{"compound": "monoclinic HfO2", "system": "Al substituting for Hf paired with Ti substituting for Hf", "method": "DFT-HSE06", "pair binding energy for E_F at midgap (isolated defects minus complex) [eV]": 0.13, "pair binding energy for E_F at the CBM (isolated defects minus complex) [eV]": -0.20, "pair binding energy for neutral defects (isolated defects minus complex) [eV]": 0.16}